formula & case & functional & remark & quadrupole coupling C_Q of ⁷¹Ga [MHz] & field-gradient asymmetry η \\
\hline
InGaZnO₄ in the amorphous state & Ga atom (bonded to 4 O and 1 H; to 4 O without the defect; 1.86 Å from the defect) at an O vacancy holding one H (charge +1; as H on metal; the missing O was bonded to 1 Ga and 2 Zn; nearest metals Zn at 1.9 Å, Zn at 2.1 Å, Ga at 2.1 Å, Zn at 2.8 Å and In at 3.3 Å) & r2SCAN & such values missed their lab check; a learned potential made the glass; includes a lasting rearrangement of the glass & -16.8 & 0.67 \\